Compound; Space group; System; Method; Remark; Result
W₃Te₅Se; -; two-dimensional crystal; PET-OMAD-S+D3(BJ) (machine-learned potential); doubtful: the cell and its end members may not have kept one structure; mixing energy relative to isostructural WTe₂ and WSe₂ sheets 6.133 meV atom⁻¹
Ag₂O; -; thin film exposing the (111) face, about 11 Å thick, with Se for the outermost O; r²SCAN; -; ionization potential (IP) 5.2 eV
rhombohedral InBNSb; R3m, rhombohedral; (112̄0)-oriented surface, 5.4 Å film; GGA-PBEsol; -; "mean distance to the closest neighbouring atom 1.822 angstrom; film thickness t from the outermost nuclear positions 4.181 angstrom; minimum distance between any two atoms 1.360 angstrom"
AgCuNiSn; Pm; -; PET-OMat-S (machine-learned potential); -; "GH 29.32 GPa; aggregate Young's modulus Y (VRH) 80.51 GPa; Poisson's ratio (Hill) 0.373"
monoclinic ScBSO₂; Cc, monoclinic; -; GGA-PBE; -; "mean O NN distance 1.377 angstrom; mean S NN distance 1.837 angstrom"
rhombohedral Co₆NiPtSi₈; R3, rhombohedral; -; r²SCAN; -; computed band gap 0.0 eV
orthorhombic ordered Sc₀.₇₅In₀.₂₅N; Pmmm, orthorhombic; -; HSE; -; "computed widest band gap in the vicinity of the Fermi level 1.618 eV; computed gap between the highest occupied and lowest unoccupied levels 1.618 eV"
TiNbCN; R3m; neutral Nb vacancy, 28-atom cell, from the pure elements; r²SCAN; -; formation energy 3.2 eV
GaAlO3; R-3; Sn substituting for Ga, 1 in 8; MACE-MPA-0 (machine-learned potential); -; ΔE_sub 1.7 eV
Mg3NiF8; P2/m; O substituting for F (site 2 of 4), 12.5% O; MS2; -; computed gap between the highest occupied and lowest unoccupied levels 0.227 eV
tetragonal ordered Zr₀.₅Hf₀.₅N; P4/mmm, tetragonal; -; revPBE; doubtful: it includes the strain energy of another functional's geometry; formation enthalpy -1.6 eV/atom
Nb2CN; P-3m1; neutral B interstitial, 48-atom cell, from the pure elements; SCAN; doubtful: it includes the strain energy of another functional's geometry; formation energy 3.0 eV